crystal  symmetry  system  theory  remark  result  lab value
Ga$_6$AlSb$_7$  No. 8  Ge$_{\mathrm{Ga}}$ (site 2 of 6), 1-in-18 replacement  r²SCAN+rVV10  doubtful  substitution energy 1.18 eV  -
In$_2$AlSb$_3$  No. 1  Zn$_{\mathrm{Al}}$, 1-in-6 replacement  PBEsol  -  density of states within about 0.4 eV of the Fermi level 0.396 states/eV per atom  -
TiNi5  F-43m  -  OFR2  -  density of states within about 0.4 eV of the Fermi level 1.270 states/eV per atom  -
Cd$_5$ZnTe$_6$  No. 157  (10$\bar{1}$0) surface, slab thickness = 13.6 Å  r2SCAN  -  ionization energy 5.55 eV  -
CaPbSn$_2$Te$_2$S$_2$  No. 74  -  PBEsol  -  formation energy -0.67 eV per atom  -
KScS2  R-3m  N substituting for S, 5.56% N  r2SCAN  -  lattice constant a 3.796 Å; lattice constant c 21.80 Å; mean distance from the doped site to its 3 nearest neighbours 2.071 Å; change in volume per atom -1.486 %  -
InGa$_3$As$_4$  No. 25  -  HSE06  -  calculated widest gap near the Fermi level 0.938 eV; calculated gap between filled and empty levels 0.938 eV  In0.25Ga0.75As (alloy, F-43m): band gap 1.18 eV (film, strained on GaAs, optical measurement)
Mg$_2$CdZn$_2$Te$_5$  No. 119  (100) surface, slab thickness = 6.7 Å  PET-OMAD-S (machine-learned potential)  -  surface energy 0.33 J/m²  -